Computed values

BLYP gives monoclinic La5TlSe2S2 [Cm, #8] (remark: doubtful: it includes the strain energy of another functional's geometry) an energy of mixing ΔE_mix (reference states: La5TlSe4 and La5TlS4, both in space group I4/m) of 4.619 meV/atom.